Simulation summary

compound  space group  theory  result
RbCa2NpO6  R3  r2SCAN shifted to the HSE06 gap with spin–orbit coupling  n(E ⊥ c) at 589 nm 1.99; refractive index for 589 nm light polarised parallel to the c-axis 1.96
monoclinic CsMnO2  C2/c, no. 15  r2SCAN+U  electric field gradient Vzz at Cs -9.76 ×10²¹ V/m²; ηQ(Cs) 0.14; absolute value of the nuclear quadrupole coupling constant of cesium 0.810 MHz; highest zero-field quadrupole resonance frequency of the Cs nuclei 0.173 MHz; electric field gradient Vzz at Mn 12.5 ×10²¹ V/m²; ηQ(Mn) 0.24
orthorhombic CsRb2AgF4  Cmcm, no. 63  r2SCAN shifted to the HSE06 gap  a-axis refractive index at 589 nm 1.52; n (E ∥ b, λ = 589 nm) 1.52; refractive index for 589 nm light polarised parallel to the c-axis 1.51
orthorhombic Ni5GaB2  Immm, no. 71  DFT (r2SCAN)  absorptive part of the interband relative permittivity at 0.5 eV 92; absorptive part of the interband relative permittivity at 0.75 eV 49; absorptive part of the interband relative permittivity at 1 eV 42; absorptive part of the interband relative permittivity at 1.25 eV 32; absorptive part of the interband relative permittivity at 1.5 eV 26; absorptive part of the interband relative permittivity at 2 eV 15